First-principles data

We ran MACE-MPA-0 (machine-learned potential) on SnY4Te4 (C2/m, no. 12) and found that its lowest ω_opt(Γ) (< 0 if imaginary) is 52.55 cm^-1. When Pd2Co7 (P-62m, no. 189) is calculated with GGA-PBEsol, the lowest ω_opt(Γ) (< 0 if imaginary) is 60.20 cm^-1. When SnCuPAs (I2_12_12_1, no. 24) is calculated with PET-OMat-S (machine-learned potential), the lowest ω_opt(Γ) (< 0 if imaginary) is 71.03 cm^-1. When SnPd5Ge (P4/mmm, no. 123) is calculated with PET-OMAD-S (machine-learned potential), the lowest ω_opt(Γ) (< 0 if imaginary) is 90.74 cm^-1. When BiSrPbSbO6 (F-43m, no. 216) is calculated with PET-MAD-S 1.6 (machine-learned potential), the lowest ω_opt(Γ) (< 0 if imaginary) is -205.1 cm^-1. When Nb2SSi (P6_3/mmc, no. 194) is calculated with GGA-PBEsol, the lowest ω_opt(Γ) (< 0 if imaginary) is 90.77 cm^-1. We ran SevenNet-l3i5 (machine-learned potential) on Y3AuZn2Al3 (P-62m) and found that its lowest ω_opt(Γ) (< 0 if imaginary) is 70.86 cm^-1. When Al3In2P5 (R3m, no. 160) is calculated with GGA-PBEsol, the lowest ω_opt(Γ) (< 0 if imaginary) is 44.64 cm^-1. We ran PBEsol+D3 on LiIBr2 (R-3m, no. 166) and found that its lowest ω_opt(Γ) (< 0 if imaginary) is 59.19 cm^-1. When Zn3Ag5 (Amm2, no. 38) is calculated with PET-OMat-S (machine-learned potential), the lowest ω_opt(Γ) (< 0 if imaginary) is 67.32 cm^-1. We ran GGA-PBEsol on Mn5Si2Al (I4/mmm, no. 139) and found that its lowest ω_opt(Γ) (< 0 if imaginary) is 179.8 cm^-1. We ran GGA-PBEsol on Sn3PdPt2LaCa2 (Amm2, no. 38) and found that its lowest ω_opt(Γ) (< 0 if imaginary) is 71.10 cm^-1. When BiCu2BSe4 (Ama2, no. 40) is calculated with PET-OMat-S (machine-learned potential), the lowest ω_opt(Γ) (< 0 if imaginary) is 29.63 cm^-1. When PbCd2SSe2 (Imm2) is calculated with GGA-PBEsol, the lowest ω_opt(Γ) (< 0 if imaginary) is 20.62 cm^-1. When Mn5Ni6Al (Immm) is calculated with r²SCAN, the lowest ω_opt(Γ) (< 0 if imaginary) is 114.4 cm^-1. When CaC2 (calcium carbide) (I4/mmm, no. 139) (biaxially strained by +3% in the (001) plane) is calculated with GGA-PBEsol, the lowest ω_opt(Γ) (< 0 if imaginary) is 185.2 cm^-1, the mean clamped-ion dielectric constant is 4.025, the directionally averaged long-wavelength refractive index is 2.006 and the double refraction (ne − no) is 0.281. As measured, unstrained CaC2 (I4/mmm) has a refractive index of 1.75 and a size of the birefringence of 0.05 (at 589 nm). When CrVTi3N5 (R3m, no. 160) is calculated with r²SCAN (remark: doubtful), the lowest ω_opt(Γ) (< 0 if imaginary) is 131.0 cm^-1. We ran SevenNet-0 (machine-learned potential) on Na3KI4 (Cmmm, no. 65) and found that its lowest ω_opt(Γ) (< 0 if imaginary) is 32.34 cm^-1. We ran GGA-PBEsol on MnSO4 (Cmcm) (-1.2% biaxial strain in the (001) plane) and found that its lowest ω_opt(Γ) (< 0 if imaginary) is 80.47 cm^-1. We ran GGA-PBEsol on HgNa4P2 (R-3m, no. 166) (-0.75% [0001] uniaxial strain) and found that its lowest ω_opt(Γ) (< 0 if imaginary) is 40.16 cm^-1. We ran SevenNet-l3i5 (machine-learned potential) on CrTiMo2N4 (Imma, no. 74) and found that its lowest ω_opt(Γ) (< 0 if imaginary) is -183.8 cm^-1. When Al2Co2Ti (R3m, no. 160) is calculated with EAM (force field) (remark: doubtful: it relaxed to a cell whose proportions differ from the given one's by over 8%), the lowest ω_opt(Γ) (< 0 if imaginary) is 67.38 cm^-1. We ran GGA-PBEsol on ZrTiO4 (zirconium titanate) (I4_1md, no. 109) (at a pressure of 9 GPa) and found that its lowest ω_opt(Γ) (< 0 if imaginary) is 43.70 cm^-1, its mean clamped-ion dielectric constant is 6.391, its directionally averaged long-wavelength refractive index is 2.528 and its double refraction (ne − no) is 0.147. Measurements on ZrTiO4 (Pbcn) find a refractive index of 2.2 (film, at 500 nm). When SnC (P3m1) is calculated with GGA-PBEsol, the lowest ω_opt(Γ) (< 0 if imaginary) is 65.09 cm^-1. When Al3Au7 (C2/m, no. 12) is calculated with MACE-MPA-0 (machine-learned potential), the lowest ω_opt(Γ) (< 0 if imaginary) is 32.59 cm^-1. When PdTl2F3I (Amm2, no. 38) is calculated with SevenNet-l3i5 (machine-learned potential), the lowest ω_opt(Γ) (< 0 if imaginary) is 16.72 cm^-1. When C10H2CuF12O4 (P-1, no. 2) (at a pressure of 4 GPa) is calculated with optPBE-vdW, the lowest ω_opt(Γ) (< 0 if imaginary) is 48.81 cm^-1. When cubic BaZrO3 (Pm-3m) is calculated with r²SCAN, the lowest ω_opt(Γ) (< 0 if imaginary) is 104.3 cm^-1, the mean clamped-ion dielectric constant is 4.483, the directionally averaged long-wavelength refractive index is 2.117 and the double refraction (ne − no) is 0.000. When it is measured, the electronic permittivity is 4. We ran rVV10 on MoSnS4 (Cm, no. 8) and found that its lowest ω_opt(Γ) (< 0 if imaginary) is -25.43 cm^-1. When SrGa2 (P6/mmm) is calculated with GGA-PBEsol, the lowest ω_opt(Γ) (< 0 if imaginary) is 76.79 cm^-1. When Hg2Cs2Se3 (C2/m, no. 12) is calculated with PET-OMAD-S (machine-learned potential), the lowest ω_opt(Γ) (< 0 if imaginary) is -42.06 cm^-1. When GaScN2 (R-3m, no. 166) is calculated with r²SCAN, the lowest ω_opt(Γ) (< 0 if imaginary) is 130.4 cm^-1.